beta-Ga2Se3 (Cc, #9), Ga-site Ce, Wyckoff position 4a (0.03, 0.25, 0.5); r2SCAN with HSE06 band edges; transition level ε(+/0) measured from the VBM 0.49 eV; transition level ε(+/0) measured down from the CBM 1.62 eV
K2GeAs2 (Ibam, #72), As-site O, at the defect's most favorable μ limit; r2SCAN+rVV10 with HSE06 band edges (remark: further charges may be stable); defect formation energy with EF halfway between the VBM and CBM 1.27 eV
alpha-quartz SiO2, pair made of O-site C and a F interstitial; HSE06 (remark: C_O–F_i(-3) can rearrange into a lower defect; C_O–F_i(-3) may not be converged; C_O–F_i can rearrange into a lower defect); transition level ε(−/3−) measured from the VBM 6.27 eV; transition level ε(−/3−) measured down from the CBM 1.52 eV
BaP4Te2 (Pnma, #62), (100) surface, Te termination above Ba; r2SCAN+rVV10; shift of the outer Te atoms toward the vacuum, relative to the slab midplane 0.01 Å